formula, space group, case, theory, remark, result, experimental value
ordered Fe2Al0.5Ga0.5O4, F-43m, -, DFT-PBEsol, -, net magnetic moment μ 1.29 μB per atom, -
ordered Rb0.5Na0.5HO, Pm, -1% axial strain in the [001] direction, GW (G0W0@PBE), -, theoretical minimum direct band gap 5.266 eV, -
Hf3Nb4C3N4, Cm, -, DFT (r2SCAN), -, formation enthalpy -1.30 eV atom⁻¹, -
RbKVSb, Pbcm, -, DFT-PBE, -, length of lattice vector a 7.097 angstrom; b-axis lattice constant 14.23 angstrom; c 6.106 angstrom, -
LaGdB8C4, I4/mmm, -, PET-OMat-S (machine-learned potential), without LO-TO splitting, highest Γ-point phonon frequency 1346 cm⁻¹, -
BiVAs2Cl2, Pm, -, r2SCAN+rVV10, -, net magnetic moment μ 0.33 μB per atom, -
Li2GaScO4, C2/m, -, DFT-PBEsol, -, avg. NN distance at the Sc site (6 neighbors) 2.091 angstrom, -
hexagonal CrSi2, -, +2.4% axial strain in the [0001] direction, HSEsol, -, theoretical minimum direct band gap 1.630 eV, unstrained CrSi2 (P6222): smallest direct gap = 0.67 eV (optical absorption)